DFT results

* In<sub>2</sub>AlGa<sub>2</sub>P<sub>4</sub>As (Cm, no. 8), +2.4% strain applied along the [100] axis: r²SCAN electron band mass 0.11 m_0
* Zr<sub>2</sub>MoAu (P4/mmm, no. 123): AM05 (remark: doubtful: it includes the strain energy of another functional's geometry) ΔH<sub>f</sub> -0.34 eV per atom
* Sb<sub>4</sub>Te<sub>3</sub> (R-3m, no. 166), +5.4% shear deformation between [11-20] and [0001]: SG4 energy difference ΔE with respect to the unstrained lattice 13.69 meV/atom, shear stress component 2.606 GPa
* copper(II) sulphide (C2/m, no. 12): GGA-PBEsol ΔH<sub>f</sub> -0.16 eV per atom [measured: CuS (covellite, P63/mmc): formation enthalpy = -0.275 eV/atom (298.15 K)]
* TiPd3Au2 (Cmmm): EAM (force field) K<sub>0</sub> 156 GPa
* SnSc2Se4 (R-3m): TPSSh calculated minimum direct band gap 1.568 eV
* W<sub>6</sub>NiGa (Pm-3, no. 200), +3.6% (110) biaxial strain, out-of-plane dimension fixed: HSE06 electronic DOS in a window of about ±0.2 eV centered on the Fermi energy 0.345 states/eV per atom
* Ga<sub>2</sub>Al<sub>2</sub>PAs<sub>3</sub> (P3m1, no. 156), -1% strain applied along the [0001] axis: GGA-PBEsol harmonic mean of the directional hole effective masses 0.201 m_0, energy difference ΔE with respect to the unstrained lattice 0.999 meV/atom, uniaxial stress σ (positive in tension) -1.449 GPa
* Nb<sub>3</sub>Ru<sub>2</sub>Mo<sub>2</sub> (R-3m, no. 166): PET-OMat-S (machine-learned potential) C44 84.07 GPa, ν<sub>H</sub> 0.337, aggregate compressional wave velocity V<sub>P</sub> 5.758 km/s, transverse elastic wave velocity in the polycrystal 2.857 km/s, elastic-constant Debye temperature T<sub>D</sub> 377.1 K
* cupric molybdate (Cmcm, no. 63), +1.6% strain applied along the [100] axis: HSE03 largest local spin magnetic moment μ<sub>spin</sub> 0.768 μ_B
* VMo<sub>2</sub> (P2<sub>1</sub>/m, no. 11): PET-OMat-S (machine-learned potential) K<sub>0</sub> 229 GPa
* ScTaCoSi<sub>2</sub> (C2/m, no. 12), -1% isotropic strain within the (010) plane: GGA-PBEsol electronic DOS in a window of about ±0.2 eV centered on the Fermi energy 0.660 states/eV per atom, energy difference ΔE with respect to the unstrained lattice 2.708 meV/atom, average in-plane stress (tensile positive) -3.050 GPa